Simulation summary

[r2SCAN+D3(BJ)] cadmium diarsenide (CdAs2) in P4_12_12, neutral As vacancy (VAs) (site 1 of 2), 24-atom host supercell: calculated widest gap near the Fermi level = 0.448 eV, calculated gap between filled and empty levels = 0.000 eV; vs observed: undoped CdAs2 (I4122): band gap 1.0 eV (298 K)
[PBEsol] MnPd2Ga in I4/mmm: elastic constant C12 = 153.3 GPa, elastic constant C13 = 144.0 GPa, elastic constant C33 = 223.6 GPa, elastic constant C44 = 81.89 GPa, largest spin moment on one atom = 3.740 μB, Poisson's ratio (Hill average) = 0.342
[r2SCAN+SOC] KBaBi in P6_3/mmc (remark: doubtful: the gap is so narrow that the bands may be inverted): hole mass (harmonic mean over directions) = 0.097 m_e
[r2SCAN+SOC] SrLa2Cu6(10-10) surface in P6/mmm, 12.8 Å thick film (remark: doubtful: it includes the strain energy of another functional's geometry): surface energy = 1.21 J/m²
[WC] MgCdSi2P4 in I-4, Bi incorporated on the Cd sublattice (BiCd), 1-in-4 replacement (remark: doubtful: it includes the strain energy of another functional's geometry): substitution energy = 2.15 eV
[SG4] MoPtPd, slab model of the (110) surface, thickness ≈ 11 Å, indices referred to the ordered cell: density of states within about 0.2 eV of the Fermi level = 0.867 states/eV per atom
[SCAN+rVV10] Al3In3P2As3Sb in Pmm2: electron effective mass = 0.11 electron masses
[PBEsol] AgTl2VCl6, slab model of the (10-10) surface, thickness ≈ 12 Å, indices referred to the ordered cell: density of states within about 0.2 eV of the Fermi level = 0.718 states/eV per atom, spin polarisation near the Fermi level = 100 %, largest spin moment on one atom = 1.783 μB
[HSE06] Cr2SbTe6(11-20) surface in P-31m, 3.5 Å thick film (remark: not the ground state): density of states within about 0.2 eV of the Fermi level = 0.206 states/eV per atom, largest spin moment on one atom = 3.743 μB
[r2SCAN+SOC] Ti4AuSbN2 in P-6m2, Pb substituting for Sb, 1 in 4: substitution energy = 0.40 eV
[r2SCAN0] ScNi2AsO6 in R3: calculated widest gap near the Fermi level = 5.926 eV, calculated gap between filled and empty levels = 5.926 eV, largest spin moment on one atom = 1.765 μB
[r2SCAN] Li3Zn5Ag6 in Amm2: density = 7.774 g/cm³, mean distance to the nearest neighbour = 2.689 Å, lattice constant a = 4.530 Å, lattice constant b = 4.534 Å, lattice constant c = 20.70 Å, mean distance from Li to its 14 nearest neighbours = 2.873 Å
[PET-OMat-S (machine-learned potential)] Pd3AgTe(010) surface in P2_1/m, 7.1 Å thick film: surface energy = 0.68 J/m²
[PBEsol] MgY2Al in P4/mmm, Sn incorporated on the Al sublattice (SnAl), 1-in-8 replacement: substitution energy = -0.91 eV
[HSE06] W2Nb2V3CrC6 in Pm: calculated band gap = 0.00 eV
[HISS] Zr4NiCu in I422, (100) surface, 9.8 Å film: calculated band gap = 0.00 eV
[HISS] AsS2 in C2, free-standing 2D crystal, layer count 1: calculated smallest direct gap = 3.962 eV, hole mass (harmonic mean over directions) = 0.622 m_e
[r2SCAN] Y3GeTe2(10-10) surface in P-3m1, 11.0 Å thick film: work function = 3.38 eV
[r2SCAN+SOC] SrSnS2F(100) surface in P4/nmm, 7.8 Å thick film: electron affinity = 4.17 eV
[PBEsol] In2Al3P3Sb2(11-20) surface in R3m, 6.2 Å thick film: electron affinity = 4.91 eV
[r2SCAN+rVV10] ScTaCo2Bi2(110) surface in Pmn2_1, 7.7 Å thick film: electron affinity = 3.72 eV
[HSE06] Ba3SeF3 in R-3, Te substituting for Se, 1 in 4: calculated widest gap near the Fermi level = 2.365 eV, calculated gap between filled and empty levels = 0.912 eV
[optB88-vdW] Ta3Co in Pm-3n: density of states within about 0.4 eV of the Fermi level = 0.793 states/eV per atom
[HISS] potassium monophosphide (KP) in P2_12_12_1, (100) surface, 12.0 Å thick film (remark: doubtful: the gap is so narrow that the bands may be crossed or inverted): calculated band gap = 0.07 eV